Calculated properties

- amorphous Ta2O5 with 4.7 OH per nm², reaction O-H* + AlCl3 → O-AlCl2* + HCl (first ligand exchange), 1.27 nm² cell: transition-state theory on RPBE//r2SCAN+rVV10 (remark: r2SCAN+rVV10 missed its lab check on barriers; a higher saddle may lie on the way; one patch of a glass that a learned potential made; other bonds change too) log10 k_ads→TS (k in s⁻¹) at 100 °C -1.7, log10 k_ads→TS (k in s⁻¹) at 200 °C 1.4, log10 k_ads→TS (k in s⁻¹) at 300 °C 3.5, log10 k_ads→TS (k in s⁻¹) at 400 °C 4.9
- germanium vacancy close to the Ge(001)/Al2O3 interface, in Ge, 7.6 Å from interface 1 (upper Ge(001) face in contact with Al2O3), site coordinated by 4 Ge: r2SCAN meta-GGA (remark: one site in one model; one charge is only metastable; a nearby site is lower; a lower state of another sort isn't counted; not converged with the cell's size; the same calculation in HSE06 missed its lab check) -2/-3 trap level above the germanium valence band edge 0.46 eV
- Ta2N [P-31m], Ir on Ta's site: RPBE on r2SCAN geometries (remark: not checked against measurements) solution energy of Ir relative to bulk Ir and bulk Ta 2.46 eV
- the reaction Ti(CH3)Cl3* → Ti(CH2)Cl3* + H* on Si/Ti-terminated Ti5Si3(0001): RPBE//rev-vdW-DF2 (remark: the program warned about an electronic state; it probably has a faster way to split) transition-state energy relative to the adsorbed reactant 0.86 eV, TS energy vs. gas-phase reactant -0.52 eV
- a-InGaZnO4 (cooling rate 270 K/ps), O atom (neighbours Zn at 1.93 Å (which has 4 O), Zn at 2.09 Å (4 O), In at 2.18 Å (4 O), In at 2.23 Å (6 O); 3.15 Å from the defect) at an O vacancy (charge 0; the missing O was bonded to 2 In and 1 Ga; nearest metals In at 1.7 Å, In at 1.8 Å, Ga at 2.4 Å, Ga at 3.5 Å and In at 3.7 Å), broadened by 1 eV, energy scale aligned to the experimental peak of ZnO: r2SCAN with half a core hole (remark: such values missed their lab check; a learned potential made the glass; includes a lasting rearrangement of the glass) oxygen K-edge XAS onset (0.25 Mb cross-section threshold) 530.99 eV, O K-edge absorption centroid position in the 528–548 eV window 538.40 eV, X-ray absorption peak energy Ep (O K edge, 1st of 5 peaks) 533.8 eV, energy of the 2nd of 5 peaks in the O K-edge XANES 535.3 eV, photon energy at the 3rd of 5 O K-edge absorption maxima 537.7 eV, position of the 4th of 5 absorption peaks at the O K edge 541.7 eV
- free-standing HfO2 slab (parent phase: polar orthorhombic Pca21, orientation: (011), cation layers: 8), polar c axis, 1 × (3 O → 2 N) per 37 Å² cell on each surface: one-shot HSE06 on r2SCAN+rVV10 orbitals and geometries (remark: not checked against measurements; includes the effect of the field from its faces' net charge; the bare film is only metastable) reaction energy per 3 O replaced by 2 N in the bare film, consuming NH3 and releasing H2O (negative if favorable) 3.615 eV
- Ni2Al3 [P-3m1], Si diffusion by exchange with a vacancy, on the Al sublattice, in a pair with one Al vacancy: PBEsol on r2SCAN geometries (remark: not checked against measurements) binding energy of the solute–vacancy pair (positive values mean binding) 0.15 eV
- P substituting for Si at the coincidence interface of tetragonal MoSi2(110) with bilayer graphene, solute coverage of one atom per 0.71 nm², surface unit cells matched 4:13, relative rotation 13.9°, 2.1% and 1.8% strain on graphene: rev-vdW-DF2 (remark: the same calculation in r2SCAN missed its lab check; an idealized interface, with no sites tried inside the graphene) Rice-Wang embrittlement energy per solute atom, signed negative for embrittlers and positive for cohesion enhancers, solute ending up on the MoSi2 fracture surface 0.01 eV
- amorphous In-Zn-O with In:Zn = 5:1, In atom (bonded to 6 O; to 5 O without the defect; 2.73 Å from the defect) at an O vacancy (charge +2; the missing O was bonded to 3 In and 1 Zn; nearest metals In at 2.2 Å, In at 2.3 Å, Zn at 2.7 Å, In at 2.7 Å and In at 3.4 Å): LAK on r2SCAN geometries (remark: such values missed their lab check, which had only other elements; a learned potential made the glass) ¹¹⁵In NMR quadrupolar coupling parameter C_Q 272 MHz
- hydroxylated α-Al2O3(0001) (15.3 bridging OH/nm²), those unreacted O-H bonds that were held in place (11 per cell) around the step O-H* + O-HfCl3* → (O)2HfCl2* + HCl (earlier: HfCl4 binds at O-H and loses Cl as HCl), cell covering 1.4 square nanometres: finite-field PBEsol (remark: not checked against measurements; the product may have lower forms; each bond is taken as a local mode) combined infrared band strength of their stretches following the step, for polarisation normal to the surface 54 km/mol
- amorphous Ga-Zn-O with Ga:Zn = 2:1, O atom (neighbours Ga at 1.87 Å (which has 5 O), Zn at 1.89 Å (4 O), Zn at 1.91 Å (4 O)), pristine, quenched model 5, 1 eV broadening, energies calibrated against the measured ZnO peak: r2SCAN with half a core hole (remark: not checked against measurements; a learned potential made the glass) maximum cross-section σ_max of the 1st of 5 O K-edge absorption peaks 1.09 Mb, O K-edge absorption cross section at the 2nd of 5 peaks 1.04 Mb, oxygen K-edge X-ray absorption cross section at peak 3 of 5 0.68 Mb, O K-edge XAS peak cross-section (peak 4 of 5) 0.54 Mb, O K-edge XAS peak cross-section (peak 5 of 5) 0.46 Mb
- non-crystalline SiC hydrogenated to 42 at.% H (cell formula Si40C44H60), reaction Si-H + HBr → Si-Br + H2 of one molecule with one Si-H bond, one site selected for low final-state energy, d(Si–H) = 1.49 Å, attacked Si with 1 H and 3 C neighbors, leaving H with 1 Si: PBE0-D3(BJ) on r2SCAN+rVV10 geometries (remark: the same calculation in r2SCAN+rVV10 missed its lab check on reaction energies; the glass is a bond-switching model) E(reacted glass) + E(gas-phase by-product) − E(pristine glass) − E(gas-phase reactant) -1.11 eV
- Cd-doped BP (F-43m, 3.12% of B sites substituted, 1.3×10²¹ cm⁻³), periodic charge-neutral doping, pristine r2SCAN lattice constants, SOC not included: LAK on r2SCAN geometries (remark: not checked against measurements; its carriers are neither clearly free nor bound) doping-induced energy shift of the bottom level of the split CB edge manifold 0.061 eV, unfolded spectral weight of the lowest component of the split conduction band minimum 84 %, ΔEC on doping, 2nd-lowest sublevel of the split edge 0.185 eV, spectral weight of the first excited sublevel of the split conduction band minimum (CBM) 9 %
- Fe diffusion along the coincidence interface of Cu(111) with β-Si3N4(0001), matched at 9:1 surface cells, rotated by 0°, Si3N4 strained by -0.3% and -0.3%: r2SCAN meta-GGA (remark: this method missed its lab check; an idealized interface) activation energy Q for diffusion parallel to [-101], incl. any defect formation 2.00 eV, activation energy Q for diffusion parallel to [1-21], incl. any defect formation 2.00 eV
- a single B adatom on Pd(100): DFT (PBEsol) (remark: the saddle lies beneath the surface) nearest-neighbor Pd distance at the saddle point of the minimum-barrier hop 1.91 angstrom, height above the topmost atom of the clean surface at the saddle point of the lowest-barrier hop -0.56 angstrom, Bader charge at the transition state of the lowest-barrier hop 0.55 e, adatom spin moment magnitude (Hirshfeld) at the lowest-barrier hopping saddle point 0.00 μ_B
- α-cristobalite SiO2(101) surface with 4.9 single silanol groups per nm², Hf atom (in a molecule with no bond to the surface; bonded to 12 C) of intact adsorbed HfCp2Me2, adsorbed at a surface density of 0.61 × 10¹⁴ per cm²: PBEsol ΔSCF on r2SCAN+rVV10 geometries (remark: not checked against measurements; less sure for a transition metal in a compound) core-level Hf 4f7/2 binding-energy shift (relative to Hf bonded to 12 C in gaseous HfCp2Me2) -0.25 eV
- Ir(110)/m-Hf0.5Zr0.5O2(001) (P21/c)/Ir(110) capacitor under short-circuit boundary conditions, 8 cation planes thick, ordered alloy, clamped to the polar phase's lattice, twofold axis a along the polar phase's long axis, fcc Ir strained to fit the film, abrupt single-domain model, at the narrower of its two interfaces: r2SCAN+rVV10 (remark: not checked against measurements) interlayer spacing between the last cation layer of the film and the first electrode layer 2.65 angstrom, first-layer buckling of the electrode 0.27 angstrom, Bader charge per unit area of the electrode half nearer the interface -0.32 e/nm², avg. Bader charge, outermost film O -1.17 e, signed distance from the film's outermost cation plane to its outermost oxygen atom (outward positive) 1.08 angstrom
- parallel bilayer of CdI2-type ZnCl2 on GaS in AbbA AbC stacking, anion positions in capital letters, lowest plane first, strained to remove the lattice mismatch: HSE06-D3(BJ) on r2SCAN+rVV10 geometries (remark: not checked against measurements) change in electrostatic potential from the bottom vacuum to the top vacuum 29.3 mV
- CoCl2(10-14) surface with one added formula unit of CoCl2, reaction Co(THF)2* + 2 Cl* → CoCl2(THF)2(g) at the added Co atom (originally bonded to 4 Cl), simulation cell with a 1.49 nm² cross-section parallel to the surface: rev-vdW-DF2//r2SCAN+rVV10 (remark: not checked against measurements; its electronic state is in doubt) etch product desorption energy 1.47 eV
- Te adatom on free-standing monolayer 2H-WSe2: dielectric-dependent range-separated hybrid r2SCAN (remark: depends on the cell's size; a charge is only barely stable; such values missed their lab check) (+1/0) level relative to the valence band maximum 0.05 eV, donor ionization energy (+1/0) 2.53 eV, absolute (+1/0) transition level (vacuum level = 0) -5.72 eV
- C [Fd-3m], Se on a lattice site, charge -1, spin 1/2, about Cs symmetry, nucleus: C with 4 C at 1.52 to 1.56 Å, 2.56 Å from the atom with the most spin: PBEsol on HSE06 geometries (remark: this charge is never the stable one; probably depends on the cell's size) isotropic ¹³C hyperfine coupling constant 34.4 MHz, dipolar part of the ¹³C hyperfine interaction, (A∥ − A_iso)/2 0.44 MHz, ∫(ρ↑ − ρ↓) dV over the atom's Voronoi cell 0.013 electrons
- Ge-doped AlP (F-43m, 7.6×10²⁰ cm⁻³, 3.12% of P sites substituted), without spin-orbit coupling, r2SCAN cell size and shape kept as before doping, periodically spaced neutral dopants, local point group -43m: HSE06 on r2SCAN geometries (remark: not checked against measurements; another form is close in energy, and other methods may prefer it; unreliable, as the coarse k-mesh may polarize the carriers falsely; its carriers are neither clearly free nor bound) magnetic moment per dopant atom 1 μ_B, Ge local moment 0.20 μ_B, mag. moment on the atoms bonded to Ge 0.07 μ_B
- Si3N4 on Si(001), Si atom (bonded to 4 N at 1.72 Å; 2.3 Å from the defect's centre; 1.0 Å into the amorphous Si3N4 from the interface) at interstitial H (charge 0; spin moment 1 μB; 0.3 Å into the Si from the interface) in a stack: PBEsol ΔSCF on HSE06 geometries (remark: atoms' shifts narrowly missed their lab check; one small model of the interface; the mean of any spin-split line; the H stays a proton, with its electrons on the stack's own atoms; the frozen core made Si's shifts 12% too large in test molecules; includes this model's interface dipole) Si 2p core-level shift relative to the mean binding energy inside defect-free Si 1.82 eV
- ordered Hf0.5Zr0.5O2 [Pc], complex formed by W at the Hf position and Al at the Hf position, polar orthorhombic phase, Hf and Zr in alternate (001) planes, charge -1, spin 1, about C1 symmetry, nucleus: Zr with 7 O at 2.02 to 2.34 Å, 3.41 Å from the atom with the most spin: HSE06 hybrid DFT ∫(ρ↑ − ρ↓) dV over the atom's Voronoi cell 0.005 electrons, integrated s spin density inside the atomic PAW sphere 0.002 electrons, Nd↑ − Nd↓ in the atom's PAW sphere 0.004 electrons
- NbC [Fm-3m], Zr diffusion by exchange with a vacancy, on the Nb sublattice, in a pair with one Nb vacancy: optB86b-vdW on r2SCAN geometries (remark: not checked against measurements) binding energy of the solute–vacancy pair (positive values mean binding) -0.04 eV
- bilayer of WSiGeN4 (N-Si-N-W-N-Ge-N from the bottom) on WSi2N4 midway between AbBcBbA BcCaCcB and AbBcBbA CaAbAaC stacking, anion positions in capital letters, lowest plane first, strained to remove the lattice mismatch: HSE06-D3(BJ) on r2SCAN+rVV10 geometries (remark: not checked against measurements; sensitive to the layer spacing, which this method didn't relax) ΔE relative to AbBcBbA BcCaCcB stacking 18.84 meV per unit cell
- Si0.5Ge0.5(100)-(2×1), with one Cl on each dimer atom, etch step (*Ge)(*Si)(*SiCl)GeCl + Cl(g) → (*Si)(*SiCl)GeCl2 + *Ge• (Cl• breaking the Ge-Ge back bond), at a site where one Ge atom starts bonded to Cl at 2.16, Si at 2.41, Si at 2.47, Ge at 2.44 Å, 1.22 nm² cell: rev-vdW-DF2//r2SCAN+rVV10 (remark: not checked against measurements; one random arrangement of the alloy; without the halogen atom's spin-orbit coupling) adsorption energy of the reactant in the initial state, negative when bound -0.44 eV
- adsorbed Na monomer on ML 1T-HfS2: HSE06+D3(BJ)//r2SCAN+rVV10 (remark: the same calculation in r2SCAN+rVV10 missed its lab check on metal adatoms; the program warned about an electronic state; may depend on the cell and k-mesh) E_ads (vs. isolated atom, negative = bound) -2.374 eV
- bare Cu(110), band of the rock of CH3 bonded to N (the 2nd highest in wavenumber of 4 such; one mode per cell) at the reacting site after the step SiMe3(NMe2) → SiMe3* + NMe2*, 1.1 nm² cell: r2SCAN+rVV10 (remark: not checked against measurements; the product may have lower forms) IR band intensity per simulation cell (electric field along the surface normal) 0.0 km/mol
- a 6-atom Al cluster on monolayer MoTe2, lowest form found, unreacted with the surface: r2SCAN+rVV10 (remark: this method missed its lab check) binding energy per atom relative to isolated adatoms (positive = bound) 0.98 eV, detachment energy of one atom to an isolated adatom 2.03 eV, per-atom energy with the bulk metal as zero 1.32 eV, cohesive energy per atom of the adsorbed cluster, including its bonding to the surface, vs. free atoms (positive = bound) 2.42 eV, energy to split into supported clusters of 4 and 2 atoms 2.73 eV, energy to split into supported clusters of 3 and 3 atoms 3.18 eV
- clean InAs(110) surface, neutral O atom on As's site, cell cross-section 1.57 nm² parallel to the surface: RPBE//r2SCAN+rVV10 (remark: r2SCAN+rVV10 missed its lab check) surface segregation energy from the 6th atomic layer, negative if favorable -0.51 eV, segregation energy from the 6th to the 2nd atomic layer, negative if favorable -0.19 eV, segregation energy from the sixth atomic layer to the third atomic layer, negative if favourable 0.09 eV, segregation energy from the sixth to the fourth atomic layer, negative if favourable -0.04 eV
- aqueous oxidation of the SiH(OH)-Si back bond at an edge site of an H-capped Si10 cluster modelling silicon (100), by H2O2 with NH3, stepwise oxidation mechanism, with 3 additional explicit waters, etchant as a preformed complex at 1 M: r2SCAN-D4/SMD//B3LYP-D4 (remark: this method missed its lab check; the change with temperature is unreliable) log10 of the per-bond transition state theory rate in s⁻¹ at 80 °C with 1 M preformed etchant complex 5.3